First-principles data

SCAN+rVV10 gives TaZr2Se4Te2 (P3m1) a theoretical Eg of 0.00 eV. HSEsol gives Mg₄ZnHgAs₄ (P3m1) (uniaxially strained by -1.5% along [0001]) a theoretical Eg of 0.61 eV. DFT-LDA predicts that CoPtSi (P6₃/mmc) has a theoretical Eg of 0.00 eV. SOGGA11-X predicts that C₁₂H₁₀P₂Te₂ (P1) has a theoretical Eg of 3.04 eV. MGGAC gives Ir2Pd2CoNi3Si4 (Fmm2) (+2.25% shear strain between [010] and [100]) a theoretical Eg of 0.00 eV. optPBE-vdW predicts that CaRhH₆ (R-3m) has a theoretical Eg of 0.00 eV. DFT (PBEsol) predicts that RbNa₂MnO₄ (I-4) (constrained to the RbNa₂ReO₄ lattice) has a theoretical Eg of 0.87 eV. DFT (PBEsol) predicts that Rh₅Ge (C2/m) (under biaxial strain of +3% in the (001) plane, other dimensions fixed) has a theoretical Eg of 0.00 eV. TM predicts that RhPd (I4₁/amd) (uniaxially strained by +2% along [001]) has a theoretical Eg of 0.00 eV. HSE06@PBE gives ZnAl₂SnN₄ (Pm) (biaxial ε∥ = -1%, (001) plane) a theoretical Eg of 2.26 eV. HSE06+D3(BJ) gives CH₇Ga₃O (P-1) (under biaxial strain of -3.6% in the (010) plane, other dimensions fixed) a theoretical Eg of 3.48 eV. PBEsol+DMFT gives MnFe₅GeGa (Amm2) (uniaxially strained by +1.5% along [010]) a theoretical Eg of 0.00 eV. HSE06+D3 predicts that Mg₂Ga₂S₅ (P-3m1) has a theoretical Eg of 2.45 eV. HSE06+D3(BJ) predicts that CCl₃F₃Ge (C2/m) (constrained to the CCl₃F₃Si lattice) has a theoretical Eg of 6.22 eV. mBEEF predicts that Fe₄Ti₃Si (Im-3m) (at a pressure of 15 GPa) has a theoretical Eg of 0.00 eV. LAK predicts that Li6PO5Cl (F-43m) has a theoretical Eg of 6.23 eV. HSE12 predicts that Sc₂AlNbO₇ (Cm) has a theoretical Eg of 6.23 eV. r2SCAN meta-GGA gives C10H8Br2Cl2Sb2Pt (P-1) a theoretical Eg of 0.44 eV. PBEsol+SOC gives Co6BSiGe (P-6) (no spin) a theoretical Eg of 0.00 eV. PBE0 gives SeO₂ (P4₂/mbc) (uniaxially strained by -3.6% along [100]) a theoretical Eg of 5.67 eV. HSE06 hybrid DFT predicts that RuCuC₅N₆O (I4mm) has a theoretical Eg of 3.66 eV. HSE06 hybrid DFT predicts that Ba₂SO (Cc) has a theoretical Eg of 3.68 eV. DFT (PBEsol) gives Cu₂CdSiSe₂Te₂ (C2) (uniaxially strained by -1% along [001]) a theoretical Eg of 0.32 eV. DFT-LDA gives AsCl₅ (P6₃/mmc) a theoretical Eg of 0.54 eV. DFT (PBEsol) gives CeN (Fm-3m) (-1% biaxial strain in the (111) plane) a theoretical Eg of 0.00 eV. As measured, unstrained CeN (Fm-3m) has a band gap of 0 eV (a metal, no gap). HSE12s predicts that FeIrPtGa (F-43m) (on the lattice of FeIrNiGa) has a theoretical Eg of 0.00 eV. BLYP predicts that Mg₂SnO₄ (P-3m1) has a theoretical Eg of 2.22 eV. HSE06 hybrid DFT gives Nb₂GaC MAX phase (P6₃/mmc) (uniaxially strained by +1% along [0001]) a theoretical Eg of 0.00 eV. HSE06+D3(BJ) predicts that C₄H₆ (C2/m) has a theoretical Eg of 6.09 eV. r2SCAN meta-GGA gives Ga2AlNP2 (P3m1) a theoretical Eg of 0.00 eV. BEEF-vdW gives Ba₂PtNi₃ (R-3m) (uniaxially strained by -2% along [0001]) a theoretical Eg of 0.00 eV. GW (G0W0@r2SCAN) gives ZnMgSe₂ (Cm) (Pm-ordered) a theoretical Eg of 3.13 eV.